Simulation summary

Calculations on the gas-phase dissociative ionization e⁻ + AlMe3(OMe2) → AlMe2(OMe2)⁺ + CH3 + 2 e⁻ with PBE0-D3(BJ)//ωB97X-D3(BJ) (remark: not checked against measurements) yield a thermochemical threshold energy at 0 K of 8.26 eV. Calculations on the aqueous-phase reaction of OH⁻ with Si(OH)3-SiH3 (Si cluster model) that breaks the Si-Si bond (1 further explicit water, etchant at 1 mol/L, associative path) with DLPNO-CCSD(T)/CBS//B3LYP-D4 plus ωB97M-V/SMD solvation (remark: this method missed its lab check; with so few waters the separated reactants lie too high, so the etchant seems too reactive) yield a Gibbs energy of the product complex relative to the separated reactants (25 °C) of -140.9 kJ/mol.